Calculated properties

Formula  Space group  Case  Theory  Remark  Bond length d of the most stretched Si–Si pair at a shear strain of 28% [Å]  Bond length d of the most stretched Si–Si pair at a shear strain of 31.5% [Å]  Bond length d of the most stretched Si–Si pair at a shear strain of 35% [Å]  Bond length d of the most stretched Si–Si pair at a shear strain of 38.5% [Å]  Bond length d of the most stretched Si–Si pair at a shear strain of 42% [Å]
CoSi2  Fm-3m  fluorite structure, (110)[001] shear, other stress components relaxed  DFT (r2SCAN)  the structure may change to another form before the highest stress; past the first instability in r2SCAN  3.119  3.177  3.247  3.339  3.894